DFT results

According to LDA, MoWZr$_{2}$S$_{8}$ in P3m1, #156 has a density of states within about 0.4 eV of the Fermi level of 0.226 states/eV per atom.
At the rev-vdW-DF2 level, Ag9InSn2 in P-6m2 (+3% biaxial strain in the (0001) plane) shows a density of states within about 0.4 eV of the Fermi level of 0.316 states/eV per atom.
According to SOGGA11, MgIn$_{2}$AlSn$_{2}$ in Ibam, #72 (remark: doubtful) has a density of states within about 0.4 eV of the Fermi level of 0.339 states/eV per atom.
At the SOGGA level, LaInCuTeSe$_{2}$ in Pm, #6 shows a density of states within about 0.4 eV of the Fermi level of 0.434 states/eV per atom.
According to MVS, Ta$_{2}$VPd$_{9}$ in P4/mmm, #123 has a density of states within about 0.4 eV of the Fermi level of 0.824 states/eV per atom, a spin polarisation near the Fermi level of 56.14 % and a largest spin moment on one atom of 2.408 μB.
According to MS1, Fe$_{2}$Rh$_{3}$Ge in P$\bar{3}$m1, #164 has a density of states within about 0.4 eV of the Fermi level of 0.703 states/eV per atom, a spin polarisation near the Fermi level of -52.80 % and a largest spin moment on one atom of 3.270 μB.
According to LAK, Mn5FeC2 in Pmn21 (at 2 GPa) has a density of states within about 0.4 eV of the Fermi level of 1.089 states/eV per atom.
According to v2-sregTM, LaPdAl in Pnma, #62 has a density of states within about 0.4 eV of the Fermi level of 0.498 states/eV per atom.
According to r²SCAN+rVV10, TaNbVWTe$_{8}$ in Cm, #8 (+1.5% equibiaxial strain in (100)) has a density of states within about 0.4 eV of the Fermi level of 0.420 states/eV per atom, a spin polarisation near the Fermi level of -2.30 %, a largest spin moment on one atom of 1.664 μB, an energy relative to the unstrained cell of 4.515 meV/atom and a mean in-plane stress, positive in tension of 1.731 GPa.
At the r2SCAN level, CmPd3 in Pm-3m (+1.5% uniaxial strain along [110]) shows a density of states within about 0.4 eV of the Fermi level of 0.419 states/eV per atom, a largest spin moment on one atom of 6.762 μB, an energy relative to the unstrained cell of 1.790 meV/atom and a uniaxial stress, positive in tension of 2.084 GPa.
According to r2SCAN, BaSrCo$_{4}$P$_{8}$ in P4/mmm, #123 (at p = 6 GPa) has a density of states within about 0.4 eV of the Fermi level of 0.528 states/eV per atom.
According to r2SCAN, Ni$_{2}$CoAuSe$_{8}$ in C2/m, #12 has a density of states within about 0.4 eV of the Fermi level of 0.421 states/eV per atom.